{"compound": "NH3 adsorbed on Ir(111) precovered with 1.2 (MeCp) per nm²", "system": "1.61 nm² cell", "method": "RPBE//rev-vdW-DF2", "remark": "the same calculation in rev-vdW-DF2 missed its lab check on clean surfaces; the clean surface's cell may differ in width", "change in adsorption energy from the clean surface (positive if weaker) [eV]": 0.24}
{"compound": "(CH3)2NNH2 adsorbed on Rh(111) already carrying 7.9 NH adsorbates per square nanometre", "system": "1.01 nm² of surface per periodic cell", "method": "RPBE//rev-vdW-DF2", "remark": "the same calculation in rev-vdW-DF2 missed its lab check on clean surfaces; it binds differently on the clean surface", "change in adsorption energy from the clean surface (positive if weaker) [eV]": 0.40}
{"compound": "Ru(dmbd)(CO)3 adsorbed on Ru(0001) precovered with 10.1 H per nm²", "system": "1.59 nm² cell, dmbd: 2,3-dimethylbutadiene", "method": "r2SCAN+rVV10//rev-vdW-DF2", "remark": "the same calculation in rev-vdW-DF2 missed its lab check on clean surfaces; a ligand is bound by another atom than usual; an adsorbed state may be short-lived; the search may have missed a lower arrangement of the layer", "change in adsorption energy from the clean surface (positive if weaker) [eV]": 0.75}
{"compound": "H2 adsorbed on Mo(321) with an F precoverage of 10.8 nm⁻²", "system": "1.11 nm² of surface per periodic cell", "method": "rev-vdW-DF2", "remark": "this method missed its lab check on clean surfaces; it may split as it lands; it binds differently on the clean surface", "change in adsorption energy from the clean surface (positive if weaker) [eV]": 0.37}